| Crystal | Symmetry | System | Method | Remark | Result |
|---|---|---|---|---|---|
| bare Ru(0001) versus amorphous SiO2 with 4.1 OH per nm² | - | initial uptake of tricarbonyl(trimethylenemethane)ruthenium after the inhibitor thiophene (100 Pa; a full layer wherever it stays), precursor at 10 Pa | transition-state theory on optB88-vdW//r²SCAN+rVV10 (no better than guessing on published processes) | r2SCAN+rVV10 missed its lab check on sticking probabilities; first steps on ideal surfaces, not a film's selectivity; one patch of a glass that a learned potential made; the limits are for a further step that takes 1 s or no time; the reference surface relaxed to a lower form; the slab has a lower form; this approach missed its lab check on selectivity; uptake on Ru(0001) may be too high | lower limit of log10 of the uptake rate on Ru(0001) over that on SiO2 (250 °C) 0.5; lower limit of log10 of the uptake rate on Ru(0001) over that on SiO2 (350 °C) -1.0; upper limit of log10 of the uptake rate on Ru(0001) over that on SiO2 (250 °C) 2.7; upper limit of log10 of the uptake rate on Ru(0001) over that on SiO2 (350 °C) 4.5 |
| cubic SiC | F4̄3m, #216 | antiphase boundary on (110), after sliding sideways from the ideal structure | LDA on r²SCAN geometries | not checked against measurements | fault energy 2073 mJ/m² |
| gas-phase dissociative ionization e⁻ + tBuCOOH → CH3C(CH2)(CH3)C(O)OH⁺ (rearranged) + H + 2 e⁻ | - | parent molecule: pivalic acid | ωB97M-V//ωB97X-D3(BJ) | - | thermochemical threshold energy at 0 K 10.96 eV |
| H atom transfer from adsorbed CH₃CH₂CH₂ to the Si-terminated NiSi₂(111) surface, leaving CH₃CH₂CH* | - | - | harmonic transition-state theory on r²SCAN+rVV10//rev-vdW-DF2 | the same calculation in rev-vdW-DF2 missed its lab check on barriers | log10 of the forward rate constant in s⁻¹ (200 °C) -6.1; log10 of the forward rate constant in s⁻¹ (300 °C) -2.9; log10 of the forward rate constant in s⁻¹ (400 °C) -0.6; log10 of the backward rate constant in s⁻¹ (300 °C, per site at unit coverages) 5.7 |
| non-crystalline Al₂O₃ carrying 7.2 OH per nm² of surface | - | surface Al atom (bonded to 5 O, and to O of the adsorbate; 2.0 Å below the adsorbate-free surface's top heavy atom) beside intact adsorbed RuCpEt(CO)2, coverage 0.90 per nm² | HSE06 ΔSCF on r²SCAN+rVV10 geometries | its lab check passed, but had no case like this; one small patch, and a learned potential made the glass; the surface is metastable, as it has a lower form; its calibration, in a metal, may not carry over | core-level Al 2p3/2 binding energy (from the vacuum level of the adsorbate-free surface, calibrated to one measured line) 80.03 eV |
| ZnO (wurtzite, P6_3mc) | - | (0001) film at -2% biaxial strain, uniform polarization reversal through the layered hexagonal structure | DFT (PBEsol) | not checked against measurements | switching barrier 367.3 meV per formula unit |
| monoclinic ZrO2 | P21/c | interstitial N, charge -2, spin 1/2, about C1 symmetry, nucleus: Zr with 7 O at 2.10 to 2.44 Å and 1 N at 2.17 Å, 2.17 Å from the atom with the most spin | r²SCAN on HSE06 geometries | this charge is never the stable one; the isotropic part lacks core polarization; in a test radical the isotropic part was over 25% off the all-electron value | axial ⁹¹Zr hyperfine coupling b (A∥ = a + 2b) -1.58 MHz |
| breakdown of SiCl₂CH₂CHCH₂ already adsorbed on Co/Si-terminated CoSi(100) into CH₂CHCH₂* and SiCl₂* | - | - | harmonic transition-state theory on r²SCAN+rVV10//rev-vdW-DF2 | the same calculation in rev-vdW-DF2 missed its lab check on barriers; the slab's lower magnetic state isn't used | log10 of the forward rate constant in s⁻¹ (200 °C) 4.2; log10 of the forward rate constant in s⁻¹ (300 °C) 5.7; log10 of the forward rate constant in s⁻¹ (400 °C) 6.7; log10 of the backward rate constant in s⁻¹ (300 °C, per site at unit coverages) 7.5 |
| isolated neutral Mo–La atom pair | - | lowest electronic state found, relative to the separate atoms | scalar-relativistic PBE0 | not checked against measurements | interaction energy (0.8 Å apart) 639.7 eV; interaction energy (0.9 Å apart) 404.6 eV; interaction energy (1 Å apart) 258.3 eV; interaction energy (1.1 Å apart) 163.3 eV; interaction energy (1.2 Å apart) 103.6 eV; interaction energy (1.3 Å apart) 64.97 eV |
| hydrogenated amorphous Si network (H₁₂Si₁₀₈) in which 10% of the atoms are H | - | reaction Si-Si + H2O → Si-OH + H-Si of one molecule with one Si-Si bond, at one 2.34 Å bond picked as typical, with the attacked Si bonded to 4 Si, and the leaving Si to 4 Si at angles of 106°, 106° and 109° to the bond | transition-state theory on r²SCAN+rVV10 | not checked against measurements; a learned potential made the glass; other bonds change too; may be several orders of magnitude too high; the highest of 2 saddles; a higher saddle may lie on the way; no tunnelling or back reaction | log10 of the rate constant in s⁻¹ (once the molecule is beside the bond, 25 °C) 0.1 |
| orthorhombic ZrSi | Cmcm, #63 | stoichiometric crystal | PBEsol + transition-state theory with r²SCAN vibrations | the same calculation in r2SCAN missed its lab check on diffusion in compounds; a lower path may exist | Arrhenius activation energy at 300 °C of the net-transport (not tracer) diffusivity of Zr (along c) 5.81 eV; log10 of the net-transport (not tracer) diffusivity of Zr in cm²/s at 100 °C (along c) -78.7; log10 of the net-transport (not tracer) diffusivity of Zr in cm²/s at 300 °C (along c) -51.3; log10 of the net-transport (not tracer) diffusivity of Zr in cm²/s at 400 °C (along c) -43.7 |
| β-Si₃N₄ | - | Pt substituting for Si, charge -3, spin 1/2, about C1 symmetry, nucleus: N with 2 Si at 1.64 to 1.67 Å and 1 Pt at 2.00 Å, 2.0 Å from the atom with the most spin | DD-PBE0 on HSE06 geometries | - | isotropic ¹⁴N hyperfine coupling a 2.75 MHz; axial ¹⁴N hyperfine coupling b (A∥ = a + 2b) 1.70 MHz; quadrupole coupling eQVzz/h of ¹⁴N -1.89 MHz; net spin on the atom (in its Voronoi cell) 0.033 electrons |